DFT results

According to DFT-r2SCAN, LiTaO₃ (space group R3c) (LiNbO₃-type, uniaxial compression along [21̄1̄0], other stress components relaxed) (remark: not checked against measurements) has an ideal compressive strength (first peak of the true stress) of 26.3 GPa, an engineering compressive strain at the peak stress of 15.4 % and a ratio of the ideal strength to the Young's modulus of 0.122.
According to DFT-r2SCAN, WSi₂ (space group I4/mmm) (C11b, compression ∥ [110], all other σij = 0) (remark: not checked against measurements; in r2SCAN an instability sets in before the peak) has an ideal compressive strength (first peak of the true stress) of 101.6 GPa, an engineering compressive strain at the peak stress of 18 % and a ratio of the ideal strength to the Young's modulus of 0.210.
At the DFT-r2SCAN level, Al (space group Fm-3m) (in compression along [111], other stresses relaxed) (remark: not checked against measurements; in r2SCAN an instability sets in before the peak) shows an ideal compressive strength (first peak of the true stress) of 19.5 GPa, an engineering compressive strain at the peak stress of 14 % and a ratio of the ideal strength to the Young's modulus of 0.158.
At the DFT-r2SCAN level, Si (space group Fd-3m) (in compression along [110], other stresses relaxed) (remark: not checked against measurements) shows an ideal compressive strength (first peak of the true stress) of 24.9 GPa, an engineering compressive strain at the peak stress of 14 % and a ratio of the ideal strength to the Young's modulus of 0.142.